Calculated properties

We ran HSE12 on a 2D sheet of scandium hafnium telluride (ScHfTe4) (space group P2/m) (3 layers) and found that its near-Fermi-level density of states (DOS, window half-width ≈ 0.2 eV) is 0.278 states/eV per atom.
When a (100)-oriented surface of calcium platinum palladium phosphide (Ca2Pt2Pd2P3) (space group I-4m2) (4.1 Å film) is calculated with r2SCAN, the near-Fermi-level density of states (DOS, window half-width ≈ 0.2 eV) is 0.482 states/eV per atom.